Simulation summary

formula, space group, method, slope of wavenumber versus pressure for the highest mode at the Brillouin zone centre [cm⁻¹ per GPa], Grüneisen constant of the highest-wavenumber vibration at the Brillouin zone centre, pressure shift rate dν/dP of the highest-wavenumber Raman band [cm⁻¹ per GPa], lowest Grüneisen coefficient of Brillouin-zone-centre vibrations with frequencies exceeding 50 cm⁻¹, bulk modulus B under hydrostatic conditions [GPa], highest zone-centre vibrational wavenumber excluding the longitudinal-optical (LO) shift [cm⁻¹]
Ba2Sc2O5, P4/mmm, DFT-r2SCAN, 7.14, 1.11, 1.96, -0.09, 114, 739